DFT results

At the r²SCAN + one-dimensional multiphonon theory with HSE06 coupling level, Fe on Ga's site next to a vacancy of Ga in wurtzite GaN in P63mc (net spin 5 μB at charge -1 and 6 μB at charge -2) (remark: may be a broken-symmetry spin state; the spin is unsure; a lower electronic state was found; from an extrapolated curve; other routes probably dominate; such values missed their lab check badly, and real capture can be far faster) shows a direct non-radiative multiphonon capture cross-section for holes at 300 K, defect initially in charge state -2 of 6e-20 cm².